Crystal, Space group, Case, Theory, Remark, Result
4H-SiC, No. 186, "(O_i + H_i) complex, net spin 1 μB at charge 0 and 0 μB at charge -1, in a metastable form at charge 0", HISS, one charge is never the lowest (negative U), "generalized coordinate change ΔQ, charge states 0/-1 0.83 amu^½ Å; ΔR_max between charge states 0 and -1 0.28 Å"
m-HfO2, -, "(Nb_Hf + In_Hf) complex, net spin 0 μB at charge 0 and 1 μB at charge -1", HISS, -, "generalized coordinate change ΔQ, charge states 0/-1 1.33 amu^½ Å; ΔR_max between charge states 0 and -1 0.10 Å"
α-quartz SiO2, No. 154, "(Zr_Si + Al_Si) complex, net spin 2 μB at charge +1 and 1 μB at charge 0, in a metastable form at charge 0", HSE06, it has rearranged away from the named sites; the same atoms are lower as another defect, "generalized coordinate change ΔQ, charge states +1/0 14.62 amu^½ Å; ΔR_max between charge states +1 and 0 1.35 Å"
rutile TiO2, No. 136, "vanadium at the Ti position, net spin 0 μB at charge +1 and 1 μB at charge 0", HISS, depends on the cell's size, "generalized coordinate change ΔQ, charge states +1/0 3.24 amu^½ Å; ΔR_max between charge states +1 and 0 0.18 Å"
rutile SnO2, P42/mnm, "Bi on Sn's site, net spin 1 μB at charge 0 and 0 μB at charge -1", r2SCAN, -, "generalized coordinate change ΔQ, charge states 0/-1 1.19 amu^½ Å; ΔR_max between charge states 0 and -1 0.08 Å"
hexagonal La2O3, P-3m1, "Cr on La's site, net spin 4 μB at charge -1 and 5 μB at charge -2, in a metastable form at charge -1", DD-r2SCAN, one charge is never the lowest (negative U); the spin is unsure, "generalized coordinate change ΔQ, charge states -1/-2 3.77 amu^½ Å; ΔR_max between charge states -1 and -2 0.37 Å"
Si, -, "(O_i + Au_Si) complex, net spin 1 μB at charge 0 and 0 μB at charge -1", HISS, -, "generalized coordinate change ΔQ, charge states 0/-1 1.76 amu^½ Å; ΔR_max between charge states 0 and -1 0.09 Å"
interstitial hydrogen near the interface between Al2O3 and Si(001), -, "0.8 Å into the Si from interface 1, the upper (001) face of Si against Al2O3, bonded to 1 O at charge +1, bonded to 1 Si at charge -1", HSE06, one site in one model; one charge is only metastable; its rebonding leaves an atom further out short of a bond; its depth differs with its charge; this method missed its lab check; includes rebonding, "offset ΔQ of the potential energy minima in the configuration coordinate diagram, +1/-1 10.0 amu^½ Å"
H interstitial in the interfacial region of HfO2 on In-terminated (001) InP, -, "0.5 Å into the amorphous HfO2 from interface 2, the lower cation-terminated (001) face of InP against HfO2, bonded to 1 H at charge +1, bonded to 1 Hf + 1 In at charge -1", HSE06, one site in one model; one charge is only metastable; the defect moves or rebonds away from this site; this method missed its lab check; includes rebonding, "offset ΔQ of the potential energy minima in the configuration coordinate diagram, +1/-1 13.0 amu^½ Å"
CaF2, Fm-3m, "Na on Ca's site, net spin 1 μB at charge 0 and 0 μB at charge -1", r2SCAN, -, "generalized coordinate change ΔQ, charge states 0/-1 3.97 amu^½ Å; ΔR_max between charge states 0 and -1 0.41 Å"
wurtzite AlN, P63mc, "Tc on Al's site, net spin 0 μB at charge 0 and 1 μB at charge -1, in a metastable form at charge -1", HSE06, -, "generalized coordinate change ΔQ, charge states 0/-1 1.25 amu^½ Å; ΔR_max between charge states 0 and -1 0.15 Å"
tetragonal SrTiO3, -, "Co_Ti, net spin 3 μB at charge 0 and 4 μB at charge -1, in a metastable form at charge 0", HISS, depends on the cell's size; may include a distortion of the host itself, "generalized coordinate change ΔQ, charge states 0/-1 3.28 amu^½ Å; ΔR_max between charge states 0 and -1 0.23 Å"
cuprite Cu2O, -, "Mg_Cu, net spin 0 μB at charge +1 and 1 μB at charge 0", DD-r2SCAN, it has rearranged away from the named sites, "generalized coordinate change ΔQ, charge states +1/0 2.47 amu^½ Å; ΔR_max between charge states +1 and 0 0.13 Å"
O dangling bond backed by a single Hf near the interface of amorphous HfO2 deposited on monolayer WS2, -, 2.0 Å into the amorphous HfO2 from interface 1, HSE06+D3(BJ), one site in one model; a metastable level; this method missed its lab check, "offset ΔQ of the potential energy minima in the configuration coordinate diagram, 0/-1 4.8 amu^½ Å"
O interstitial near the amorphous ZrO2/amorphous Al2O3 interface, -, "5.1 Å into the amorphous Al2O3 from interface 2, bonded to 2 O at charge +2, bonded to 3 Al at charge -2", HSE06, one site in one model; the defect moves or rebonds away from this site; not converged with the cell's size; this method missed its lab check; includes rebonding, "offset ΔQ of the potential energy minima in the configuration coordinate diagram, 0/-2 12.3 amu^½ Å"
HfSiO4, No. 141, "Co_Hf, net spin 5 μB at charge 0 and 4 μB at charge -1", HSE06, -, "generalized coordinate change ΔQ, charge states 0/-1 2.73 amu^½ Å; ΔR_max between charge states 0 and -1 0.18 Å"